## Bi3Te4, I substituting for Te (6-fold site) in a sheet, 25% I
vdW-DF-C09 results
remark: doubtful
work function: 4.53 eV

## Pd6NiIn5 (Immm), (001) surface, 6.5 Å film
LDA results
remark: doubtful
work function: 4.45 eV

## Pt₂Sc₃Sn₃(10-10) surface (P-62m), 12.8 Å thick film
r2SCAN+SOC results
work function: 3.90 eV

## AgZn₄(110) surface (I4/m), 4.3 Å thick film
GGA-PBEsol results
work function: 4.27 eV

## AgSn₄(101) surface (P4/nbm), 8.8 Å thick film
LDA results
work function: 4.33 eV

## Cu₄Ni₄Zn(001) surface (I4/mmm), 3.6 Å thick film
r²SCAN results
work function: 4.92 eV

## ScPt2Si2 (P4/nmm), (100) surface, 9.7 Å film
HSE06 results
work function: 4.56 eV

## Pt₄S₅Te₃ (Pm), freestanding sheet, 2-layer-thick film
r2SCAN+D3(BJ)-ATM+SOC results
remark: doubtful
work function: 4.50 eV

## CoRuSi₂Ti₂(100) surface (Pmn2₁), 5.7 Å thick film
BEEF-vdW results
work function: 4.66 eV

## Ag₂In(001) surface (Cmcm), 12.0 Å thick film
HSE06 results
work function: 4.24 eV

## AlInSi₂Sr₃(010) surface (Imm2), 11.9 Å thick film
HSE12s results
work function: 3.31 eV

## Cr4Ru, (100) film, about 10 Å thick ({210} on the underlying cubic axes)
GGA-PBEsol results
work function: 4.38 eV

## Ti2V2Ir (I4/mmm), (110) surface, 8.6 Å film
BLYP results
work function: 3.54 eV

## SrZn2AlSi (I4mm), (100) surface, 4.2 Å film
r²SCAN results
work function: 3.42 eV

## CuMgS₂(11-20) surface (P3m1), 3.8 Å thick film
MGGAC results
work function: 5.79 eV

## CoHfSi₂(001) surface (Cmcm), 7.8 Å thick film
GGA-PBEsol results
work function: 4.41 eV